{"formula": "OH-terminated amorphous SiO2 (4.1 OH nm⁻²)", "case": "band of the antisymmetric Si-O stretch of O bonded to Mo and Si (one mode per cell) at the reacting site after the step O-H* + (O)2MoCl3* → (O)3MoCl2* + HCl (earlier: MoCl5 binds at O-H and loses Cl as HCl, then the grafted group loses Cl as HCl to another O-H), 1.5 nm² per periodic cell", "xc": "rev-vdW-DF2", "remark": "such values missed their lab check in r2SCAN+rVV10; one small patch, and a learned potential made the glass; the product may have lower forms", "harmonic wavenumber [cm-1]": 785}